ScCrC2 (P63/mmc) by PET-OMat-S (machine-learned potential) -> ΔHf -0.38 eV per atom
Hf3SnO8 (Pmm2) by SevenNet-l3i5 (machine-learned potential) -> ΔHf -2.99 eV per atom
Hf3Nb4 (Fmm2) by LDA (remark: doubtful: it includes the strain energy of another functional's geometry) -> ΔHf 0.11 eV per atom
Cs2Zn3N2O (P6/mmm) by PBE -> ΔHf 0.01 eV per atom
In5ScN6 (P31m) by r2SCAN -> ΔHf -0.39 eV per atom
PbMnCl6 (Pmma) by r2SCAN (remark: doubtful: it includes the strain energy of another functional's geometry) -> ΔHf -1.03 eV per atom
Hg2ZnTe3 (C2) by PET-OMat-S (machine-learned potential) -> ΔHf -0.19 eV per atom
Zr2AgNi (P4/mmm) by PET-OMat-S (machine-learned potential) -> ΔHf -0.19 eV per atom
Zn3Cd4SeTe6 (Cm) by PBE (remark: doubtful: it includes the strain energy of another functional's geometry) -> ΔHf -0.47 eV per atom
Co2PtAl4 (Cm) by r2SCAN+rVV10 (remark: doubtful: it includes the strain energy of another functional's geometry) -> ΔHf -0.53 eV per atom
KScTi2O6 (Amm2) by SevenNet-0+D3(BJ) (machine-learned potential) -> ΔHf -2.99 eV per atom
Mg2HgZnTe4 (Cm) by PET-OMat-S (machine-learned potential) -> ΔHf -0.58 eV per atom
Ti7NiSi8 (Cm) by rVV10 (remark: doubtful: it includes the strain energy of another functional's geometry) -> ΔHf -0.53 eV per atom
NbMnB4 (Pmmm) by PBE -> ΔHf -0.47 eV per atom
Ba2SnPbO6 (P4/mmm) by PBEsol -> ΔHf -2.02 eV per atom
Ga5Al3Sb3As5 (P3m1) by LDA -> ΔHf -0.23 eV per atom
ordered Mg0.2Zn0.8O (R-3m) by PBE+D3(BJ) (remark: doubtful: it includes the strain energy of another functional's geometry) -> ΔHf -1.77 eV per atom
ordered In0.4Ga0.6P (R3m) by LDA -> ΔHf -0.29 eV per atom
W2Ti2STe7 (Cm) by r2SCAN (remark: doubtful: it includes the strain energy of another functional's geometry) -> ΔHf -0.41 eV per atom
ordered CdS0.8Te0.2 (R3m) by PET-OMAD-S+D3(BJ) (machine-learned potential) -> ΔHf -0.56 eV per atom
GeSSe (P21/m) by MACE-MPA-0 (machine-learned potential) (remark: doubtful: it includes the strain energy of another functional's geometry) -> ΔHf -0.14 eV per atom
Ba4SbNbS8 (C2/m) by PBE -> ΔHf -1.47 eV per atom
xenotime-type ScAsO4 by WC (remark: doubtful: it includes the strain energy of another functional's geometry) -> ΔHf -2.27 eV per atom
ordered Sn0.5Ge0.5S2 (Cmmm) by PBE -> ΔHf -0.06 eV per atom
CdHgSeTe (P3m1) by r2SCAN (remark: doubtful: it includes the strain energy of another functional's geometry) -> ΔHf -0.39 eV per atom
InB5N6 (R32) by LDA (remark: doubtful: it includes the strain energy of another functional's geometry) -> ΔHf -0.97 eV per atom
LuGaO3 (C2/m) by PBE -> ΔHf -2.78 eV per atom
ordered FeSe0.25Te0.75 (P4mm) by LAK (remark: doubtful: it includes the strain energy of another functional's geometry) -> ΔHf 0.10 eV per atom
Hf4Cr5Mn3 (P63/mmc) by PBE -> ΔHf -0.15 eV per atom
ordered Si0.5Sn0.5 (P63mc) by WC -> ΔHf 0.15 eV per atom
TaSTe (P-6m2) by PBE+D3(BJ) -> ΔHf -0.70 eV per atom
InAlBN3 (Cmcm) by LDA (remark: doubtful: it includes the strain energy of another functional's geometry) -> ΔHf -0.56 eV per atom